First-principles data

With r2SCAN+rVV10, we obtain for NiTe2Se2 [#12] a mean Bader charge on nickel atoms of 0.23 e, a mean Bader charge on tellurium atoms of 0.29 e and a mean Bader charge on selenium atoms of -0.40 e.
With r²SCAN, we obtain for Ru5Ti4Ge [#123] a Ge 4p orbital occupancy per atom of 2.7 and an occupied Ge 4p band center relative to the Fermi level of -4.93 eV.
Calculations on SnAlZr2 [#11] with r²SCAN yield a stiffness matrix element C46 of 27.8 GPa.
With r2SCAN+rVV10, we obtain for Y3Zr3RuBi2 [P-62m] an incompressibility of 80 GPa.
With r2SCAN+U, we obtain for MgFe4P4O16 [#2] a cell volume per atom of 11.4 Å3/atom.
Calculations on NpPbTl2F8 [#119] with r²SCAN yield a VB effective density of states at 300 K of 1.3e+20 cm^-3, an energy separation to the next valence band of the same spin of 0.05 eV and a separation of the valence-band edges of the two spin channels of 0.80 eV.
With r²SCAN, we obtain for TaZr3C2N2 [#166] an incompressibility of 271 GPa.
With HSE, we obtain for C15H18N2O2 [P1] a calculated minimum direct band gap of 3.60 eV and a calculated band-gap energy (incl. SOC) of 3.60 eV.
Calculations on BaMg4Sn2 [P42/mnm] with r²SCAN yield a Ba 5d PDOS at EF (states/eV/Ba atom) of 0.73, a Sn 5s PDOS at EF (states/eV/Sn atom) of 0.030 and a Sn 5p PDOS at EF (states/eV/Sn atom) of 0.34.
With r2SCAN+rVV10 shifted to the HSE06 gap, we obtain for Cd5Se4S [#156] a n∞ of 2.43, an ε∞ of 5.93, a refractive index n (λ = 589 nm) of 2.64, a long-wavelength birefringence of 0.012, a birefringence at a wavelength of 589 nm of 0.059 and an energy at which direct absorption first reaches 1 per micrometre of 1.66 eV.
With r2SCAN shifted to the HSE06 gap, we obtain for Ti3La2O9 [#197] a n∞ of 2.16, an ε∞ of 4.65, a refractive index n (λ = 589 nm) of 2.23, a Vd of 23, an energy at which direct absorption first reaches 1 per micrometre of 4.15 eV and a calculated E_onset − Eg of 0.69 eV.
Calculations on Pt8Ge [#139] with r²SCAN yield an incompressibility of 255 GPa.
Calculations on Al3Sr2Si4 [#64] with r²SCAN yield a σ_abs/V for a small spherical nanoparticle in water at λ = 400–700 nm of 11 μm²/μm³ and a σ_abs/V for a small spherical nanoparticle in water at λ = 700–1350 nm of 3.6 μm²/μm³.
With r²SCAN, we obtain for In5Ba6 [#71] a cell volume per atom of 42.1 Å3/atom.
Calculations on LaCoGe [P4/nmm] with r²SCAN yield a magnetic moment per atom of 0.00 μ_B/atom.
With r²SCAN, we obtain for Hf3Zr3MnBi2 [P-62m] a density of states at the Fermi energy including spin-orbit interaction of 0.48 per eV per atom.
Calculations on Sr2AgAu6Al [C2/m] with r²SCAN yield an Au–Al nearest-neighbor distance of 2.54 Å, an Ag–Au nearest-neighbor distance of 2.77 Å and a Sr–Au nearest-neighbor distance of 3.24 Å.
With r2SCAN+rVV10, we obtain for In7S10 [#155] a stiffness matrix element C11 of 33.0 GPa, a stiffness matrix element C12 of 10.3 GPa, a stiffness matrix element C13 of 13.5 GPa, a stiffness matrix element C33 of 57.4 GPa, a stiffness matrix element C44 of 14.8 GPa and a stiffness matrix element C14 of -1.9 GPa.
With r²SCAN, we obtain for Pd6ScTe [#123] an E_form of -0.53 eV/atom.
With r²SCAN, we obtain for Ta4Nb2W5 [P-1] an interband contribution to ε2 at 0.5 eV of 59, an interband contribution to ε2 at 0.75 eV of 31, an interband contribution to ε2 at 1 eV of 23, an interband contribution to ε2 at 1.25 eV of 20, an interband contribution to ε2 at 1.5 eV of 21 and an interband contribution to ε2 at 2 eV of 21.
Calculations on Al7AuLa2 [#115] with r²SCAN yield an average Bader volume of La of 23.5 Å3, an average Bader volume of Au of 31.1 Å3 and an average Bader volume of Al of 18.8 Å3.
With r2SCAN+rVV10, we obtain for SnBeCs2Se4 [#70] an E_form of -1.04 eV/atom.
Calculations on K2CeMnO4 [P2/m] with r2SCAN+U yield an incompressibility of 84 GPa.
Calculations on C12H17N3O2S [#7] with r2SCAN+rVV10 yield a C–S nearest-neighbor distance of 1.69 Å.
With HSE, we obtain for MnY2O2Se2 [#115] a calculated band gap of 2.97 eV.
Calculations on SnFeNbLi [#216] with r2SCAN + spin-orbit coupling yield a r2SCAN band gap with spin-orbit coupling of 0.82 eV.
With r²SCAN, we obtain for Ir6Ti5Sc [#71] an average Bader volume of Sc of 9.5 Å3, an average Bader volume of Ti of 8.9 Å3 and an average Bader volume of Ir of 21.3 Å3.
With r²SCAN, we obtain for CdO [P42/mnm] a mean Bader charge on cadmium atoms of 1.21 e and a mean Bader charge on oxygen atoms of -1.21 e.
Calculations on Sc4AsTe2S [#10] with r²SCAN yield a resistivity–mean free path product along the worst axis of 48.1 ×10⁻¹⁶ Ω m².
Calculations on Au(H5O2)(NO3)4·H2O [#15] with r2SCAN+rVV10 yield a hole effective mass at 17° from the normal to the ab plane of 15 mₑ, a m* of holes at 17° from the a-axis of 33 mₑ and a hole eff. mass (b direction) of 45 mₑ.
Calculations on In2Pt3As [#63] with r²SCAN yield an E_form of -0.56 eV/atom.
Calculations on CuMgInF6 [P42nm] with r²SCAN yield an average Bader volume of Cu of 12.4 Å3, an average Bader volume of Mg of 4.6 Å3, an average Bader volume of In of 11.4 Å3 and an average Bader volume of F of 14.3 Å3.